DFT results

hybrid DFT (HSE06) gives the (110) facet of TiV2Ir (No. 40) (film thickness 5.9 Å) a density of states within about 0.2 eV of the Fermi level of 0.738 states/eV per atom.